Computed values

crystal; space group; method; formation energy [eV atom⁻¹]; experiment
AlCu; R-3m, #166; PET-OMat-S (machine-learned potential); -0.13; AlCu (C2/m): formation enthalpy -9.8 kcal/mol (298 K)